Computed values

compound & space group & case & functional & distance between the Cd-Te neighbours that the load stretches most (at 54.2% shear strain) [Å] & distance between the Cd-Te neighbours that the load stretches most (at 56% shear strain) [Å] \\
\hline
CdTe & F-43m & in shear on (111) along [11-2], other stresses relaxed & r2SCAN meta-GGA & 2.978 & 2.985 \\